## Al<sub>4</sub>As<sub>2</sub>O<sub>9</sub> [Pbam, #55]
r2SCAN results
total magnetic moment per atom: 0.00 μB per atom

## NaPH<sub>2</sub>S<sub>4</sub> [P2<sub>1</sub>, #4]
r2SCAN results
total magnetic moment per atom: 0.00 μB per atom

## ZrGe<sub>2</sub> (zirconium digermanide) [Cmcm, #63]
r²SCAN+rVV10 results
total magnetic moment per atom: 0.00 μB per atom

## AgBi2 [I4/mcm]
r2SCAN results
total magnetic moment per atom: 0.00 μB per atom

## YCBr [C2/m, #12]
r2SCAN results
total magnetic moment per atom: 0.00 μB per atom

## Li<sub>2</sub>TeS<sub>3</sub> [P2<sub>1</sub>/c, #14]
HSE06 results
total magnetic moment per atom: 0.00 μB per atom

## MnSrGe [P4/nmm, #129]
r²SCAN+rVV10 results
total magnetic moment per atom: 0.00 μB per atom

## CaMgPb2 [P4/mmm]
r2SCAN results
total magnetic moment per atom: 0.00 μB per atom

## NiNa<sub>2</sub>As<sub>2</sub> [Cmcm, #63]
r2SCAN results
total magnetic moment per atom: 0.00 μB per atom

## NiSiSe [Pca2<sub>1</sub>, #29]
r2SCAN results
total magnetic moment per atom: 0.00 μB per atom

## Na3Tl [I4/mmm]
r2SCAN results
total magnetic moment per atom: 0.00 μB per atom

## NaCuZnTe2 [I-4m2]
r²SCAN+rVV10 results
total magnetic moment per atom: 0.00 μB per atom